Simulation summary

The N_O-N_O complex in hafnium oxide (HfO2) (space group Pca21) (charge -1, spin 1/2, on the O site with 3 Hf at a mean 2.10 Å and the O site with 4 Hf at a mean 2.18 Å, about C1 symmetry, nucleus: Hf with 2 N at 2.10 to 2.15 Å and 5 O at 2.12 to 2.21 Å, 2.1 Å from the atom with the most spin) was studied in DFT-HSE06 (remark: this charge is never the stable one; the electron may be partly the host's own), where its site spin magnetisation (Voronoi-cell integration) equals -0.011 electrons, its site-projected net spin of s character (PAW sphere) equals -0.001 electrons, its p-projected spin magnetization within the atom's PAW sphere equals -0.001 electrons and its integrated d spin density inside the atomic PAW sphere equals -0.012 electrons.